We ran DFT (PBE) on TaWMo₂N₄ in Pmm2 and found that its electronic density of states near the Fermi level (within about 0.2 eV) is 0.475 states/eV per atom.
We ran revPBE on HfRuMoN₃ in I4mm (under an applied pressure of 8 GPa) and found that its electronic density of states near the Fermi level (within about 0.2 eV) is 0.798 states/eV per atom.
When BaVSe₃ in P6₃/mmc (AFM stacking of FM (0001) layers) is calculated with DFT (PBEsol), the electronic density of states near the Fermi level (within about 0.2 eV) is 0.863 states/eV per atom and the largest atomic spin magnetic moment is 0.739 μ_B.
We ran DFT (PBE) on Mg₆Zn₂BN in P4/mmm and found that its electronic density of states near the Fermi level (within about 0.2 eV) is 0.420 states/eV per atom, its GH is 30.86 GPa, its Young's modulus (Voigt–Reuss–Hill average) is 78.36 GPa, its C11 is 115.9 GPa, its C12 is 22.04 GPa and its C13 is 29.50 GPa.
We ran revTPSS on GaAlNSb in P-6m2 (remark: doubtful) and found that its electronic density of states near the Fermi level (within about 0.2 eV) is 0.169 states/eV per atom.
When Si₂C₃ in R3m is calculated with DFT (PBEsol), the electronic density of states near the Fermi level (within about 0.2 eV) is 0.099 states/eV per atom.
When HfSTe in P3m1 is calculated with DFT-LDA, the electronic density of states near the Fermi level (within about 0.2 eV) is 0.266 states/eV per atom.
We ran DFT (PBEsol) on Mg₂Sn₂As₃ in R3m ((101̄0) in-plane biaxial strain of -3%) and found that its electronic density of states near the Fermi level (within about 0.2 eV) is 0.324 states/eV per atom.
When GaAlNAs in R3m (ε = +1% along [0001], all other strain components zero) is calculated with DFT (PBE), the electronic density of states near the Fermi level (within about 0.2 eV) is 0.164 states/eV per atom, the average electron speed at the Fermi level is 4.873 10⁵ m/s, the energy relative to the unstrained structure is 1.085 meV/atom and the uniaxial stress (tension positive) is 2.086 GPa.
When Ga4Sb3As in P-43m is calculated with DFT (PBEsol) (remark: doubtful), the electronic density of states near the Fermi level (within about 0.2 eV) is 0.026 states/eV per atom.
When ordered W₀.₅Mo₀.₅N in Pmm2 is calculated with DFT (PBE), the electronic density of states near the Fermi level (within about 0.2 eV) is 0.533 states/eV per atom and the average electron speed at the Fermi level is 5.348 10⁵ m/s.
We ran DFT (PBE) on LiOs₂AgO₆ in R32 and found that its electronic density of states near the Fermi level (within about 0.2 eV) is 0.605 states/eV per atom.